Crystal & System & Theory & Remark & Isotropic ¹¹B hyperfine coupling constant [MHz] & A_dip(¹¹B) (A∥ = A_iso + 2A_dip) [MHz] \\
\hline
c-BN & B_N, charge +1, spin 1/2, about Cs symmetry, nucleus: B with 4 N at 1.55 to 1.59 Å, 3.85 Å from the atom with the most spin & r²SCAN on HSE06 geometries & the ground state is unsure; in a test radical the isotropic part was over 25% off the all-electron value & 8.76 & 2.15 \\